rev-vdW-DF2 gives monoclinic In2SbGa6Al3P12 (C2, #5) (remark: doubtful: it includes the strain energy of another functional's geometry) an energy of mixing from InGa2AlP4 and SbGa2AlP4 in the Amm2 structure of 14.85 meV/atom.